Computed values

DFT (PBE) run on Fe2WO6 (space group I4/mmm) finished: energy of formation = -1.64 eV per atom
r²SCAN+rVV10 run on TlAuSe3 (space group C2/c) finished: energy of formation = -0.16 eV per atom
DFT (PBE) run on KClO4 (space group P21/m) finished: energy of formation = -0.63 eV per atom [experimental value: KClO4 (Pnma): formation enthalpy = -432.8 kJ/mol (298.15 K)]
HSE06 hybrid DFT run on BaAg2SnS4 (space group I222) finished: energy of formation = -0.90 eV per atom
DFT (PBE) run on V2WReB4 (space group Imm2) finished: energy of formation = -0.62 eV per atom
r2SCAN meta-GGA run on RhSn2 (space group Cmce) finished: energy of formation = -0.40 eV per atom
DFT (PBE) run on irarsite (IrAsS) (space group P213) finished: energy of formation = -0.57 eV per atom
r2SCAN meta-GGA run on BeAlB2 (space group R3m) finished: energy of formation = 0.07 eV per atom
r2SCAN meta-GGA run on Ta3WO6 (space group P-1) finished: energy of formation = -2.38 eV per atom
DFT (PBE) run on Ti2FeH2 (space group I4/mmm) finished: energy of formation = -0.42 eV per atom
r2SCAN meta-GGA run on Sr2Sb2Te (space group I4/mmm) finished: energy of formation = -1.20 eV per atom
r2SCAN meta-GGA run on Gd2Sc2OsCl4 (space group Cc) finished: energy of formation = -1.69 eV per atom
r²SCAN+U run on K2CoO3 (space group C2/m) finished: energy of formation = -1.40 eV per atom
r2SCAN meta-GGA run on ScSiB (space group P63/mmc), no spin finished: energy of formation = -0.68 eV per atom
DFT (PBE) run on Sb (space group Im-3m) finished: energy of formation = 0.23 eV per atom [experimental value: Sb (amorphous, IV, explosive): formation enthalpy = 2.54 kcal/mol (298 K, relative to crystalline Sb III)]
r²SCAN+U run on Sr3Fe2O4Cl2 (space group I4/mmm) finished: energy of formation = -2.47 eV per atom
r2SCAN meta-GGA run on RhTe2 (space group Pa-3) finished: energy of formation = -0.43 eV per atom
r²SCAN+rVV10 run on NaTlPbO2 (space group P21/m) finished: energy of formation = -1.20 eV per atom
optB86b-vdW run on Cd(NH3)(NH2)I (space group Cm) finished: energy of formation = -0.35 eV per atom
DFT (PBE) run on CeMgPt (space group P-62m) finished: energy of formation = -0.83 eV per atom
DFT (PBE) run on wurtzite BP finished: energy of formation = -0.42 eV per atom [experimental value: BP (cubic, F-43m): formation enthalpy = -29 kcal/mol (295 K, from violet phosphorus)]
r2SCAN meta-GGA run on KNbMoO6 (space group Cm) finished: energy of formation = -2.45 eV per atom
r²SCAN+U run on NaSrFeIrO6 (space group R3) finished: energy of formation = -1.77 eV per atom
r2SCAN meta-GGA run on Tl2Cu3FeSe4 (space group Cmme) finished: energy of formation = -0.36 eV per atom
r2SCAN meta-GGA run on ScRh2Al (space group P63/mmc) finished: energy of formation = -0.87 eV per atom
r2SCAN meta-GGA run on EuPd2Au (space group P4/mmm) finished: energy of formation = -0.64 eV per atom
DFT (PBEsol) run on Ti3CrFe4 (space group Im-3m) finished: energy of formation = -0.25 eV per atom
r2SCAN meta-GGA run on ZrReMn (space group Imma) finished: energy of formation = -0.31 eV per atom
r2SCAN meta-GGA run on Mn4CoNiGe4 (space group Pmn21) finished: energy of formation = -0.20 eV per atom
r2SCAN meta-GGA run on NaLi3Au2Bi2 (space group Pm) finished: energy of formation = -0.45 eV per atom
DFT (PBE) run on ZrPt (space group Cmcm) finished: energy of formation = -1.10 eV per atom [experimental value: formation enthalpy = -190 kJ/mol]
r²SCAN+rVV10 run on Zr2BI2 (space group P-3m1) finished: energy of formation = -1.00 eV per atom